Simulation summary

With DFT (PBEsol), we obtain for hcp Ir (space group #194) (+3.6% biaxial strain parallel to (11-20)) (remark: without LO-TO splitting) a maximum zone-center phonon frequency (no LO-TO splitting) of 160 cm⁻¹. Calculations on half-Heusler GePtTi (+1.5% uniaxial strain parallel to [110]) with evGW@r2SCAN yield a computed band gap E_g of 1.4 eV.